Ge dangling bond (backed by three Si) with added F near the interface of SiO2 on relaxed Si0.75Ge0.25(001), 0.6 Å from interface 2 on the Si$_{0.75}$Ge$_{0.25}$ side
functional: hybrid DFT (HSE06)
remark: one site in one model; the site was built around H, so may be tight; a lower structure may be missing; not checked against measurements
detachment energy of fluorine as a free atom, with the charge state staying at 0: 4.74 eV
F binding energy E$_{b}$ (free-atom reference, E$_{F}$ at the Si$_{0.75}$Ge$_{0.25}$ VBM, positive = bound): 4.74 eV
energy released on binding a free F atom with the Fermi level in the middle of the Si$_{0.75}$Ge$_{0.25}$ band gap: 4.55 eV
F binding energy E$_{b}$ (free-atom reference, positive if bound, E$_{F}$ at the Si$_{0.75}$Ge$_{0.25}$ CBM): 4.04 eV